Simulation summary

Within PBEsol, IrO3 [R-3c] is found to have a DOS near EF (about ±0.4 eV) of 0.549 states/eV per atom.
Within PET-MAD-S 1.6 (machine-learned potential), intermetallic CsCdBi [No. 129] is found to have an average volume per atom of 39.0 Å³/atom.